{"formula": "YSc2InN4", "sg": "P2/m", "xc": "evGW0@PBEsol", "calculated VBM–CBM gap [eV]": 1.8}